{"formula": "GeInSbSe4", "sg": "I-4m2", "xc": "GGA-PBEsol", "volume [Å³ per atom]": 24.7}